Computed values

Calculations on gaseous AlMe2⁺ (singlet, cation of: dimethylaluminium) with ωB97X-D3(BJ) yield a zero-point vibrational energy (ZPVE) of 1.943 eV.

With PBEsol, we obtain for zb-AlN:Nd with Nd on 33.3% of cation sites (0 GPa, Al32Nd16N48 quasirandom supercell, single configuration) (remark: not checked against measurements) an energy difference from the wurtzite phase, E − E_wurtzite of 64.1 meV per formula unit.